With PBEsol on HSE06 geometries, we obtain for the complex formed by an Al-for-Sn substitution and a F-for-O substitution (Al_Sn–F_O) in cassiterite (SnO₂) (charge +1, spin 1/2, about Cs symmetry, nucleus: Sn with 6 O at 2.06 to 2.07 Å, 4.62 Å from the atom with the most spin) (remark: the isotropic part lacks core polarization) an isotropic component of the tin-119 hyperfine tensor of 29.0 MHz and an anisotropic ¹¹⁹Sn hyperfine coupling constant b (A∥ = a + 2b) of 0.42 MHz.